First-principles data

| Formula | Space group | System | Functional | Result | experiment |
|---|---|---|---|---|---|
| In₂Ge₂Te₇ | Fd-3m | - | PBEsol | calculated band gap 0.0 eV | - |
| Cr5Al4Si | P4/mmm | - | SevenNet-0 (machine-learned potential) | atomic volume 13 Å³ per atom | - |
| HfSn₂S₃Se₃ | P3m1 | - | HSE06+D3(BJ) | compression modulus 42 GPa | - |
| TaYO₄ | I4₁/amd | - | PBEsol | calculated band gap 4.4 eV | TaYO4 (phase not stated): optical gap 5.2 eV (luminescence excitation spectrum) |
| ZnMg₃STe₃ | R3m | - | PBEsol | low-frequency dielectric constant 9 | - |
| zinc-blende AlP | F-43m | +3% biaxial strain in the (111) plane | PBEsol | calculated band gap 1.3 eV | unstrained AlP (F-43m): band gap 2.45 eV (300 K, indirect) |
| Ag2AuTlTiS4 | P-42m | - | HSE06 | calculated minimum direct band gap 2.768 eV | - |
| K₃SbTe₄ | I-43m | - | PET-OMat-S (machine-learned potential) | atomic volume 40 Å³ per atom | - |